Simulation summary

[PBEsol] Pt2Mo-type MoNi2: bulk modulus = 259 GPa